Computed values

* ZnMnIrO6 (P-31c): HSE06 computed band gap 1.6 eV
* Ti2VCuN (#123): r2SCAN computed band gap 0.0 eV
* Sr2TbCu2GaO7 (#46): HSE06 (remark: 4f levels left out) computed band gap 2.8 eV
* C20H20N2O8Zn (#2): HSE06 computed band gap 2.6 eV
* CaFeF4 (#15): HSE06 computed band gap 4.0 eV
* BiMnSbO6 (P42nm): HSE06 computed band gap 0.0 eV
* Zn4MnS5 (Cm): HSE06 computed band gap 3.4 eV
* In2UBr6 (P21/c): HSE06 computed band gap 2.6 eV
* RaCe2Te3 (#164): HSE06 computed band gap 0.0 eV
* PdTa4S8 (#194): HSE06 computed band gap 0.0 eV
* Mg5Ag2Ga12 (C2/m): r2SCAN computed band gap 0.0 eV
* Na3Ce2TiS6 (#12): HSE06 computed band gap 2.2 eV